Formula	Symmetry	Functional	Remark	Highest zone-center phonon [cm⁻¹]
Ag5CuIn2	Pmm2	PET-MAD-S 1.6 (machine-learned potential)	without LO-TO splitting	166
CaRuO2Te	P4/mmm	SevenNet-l3i5 (machine-learned potential)	without LO-TO splitting	423
CsCu2Cl3	Cmcm	PBEsol	without LO-TO splitting	292
KNbO2S	P4mm	MACE-MPA-0 (machine-learned potential)	without LO-TO splitting	474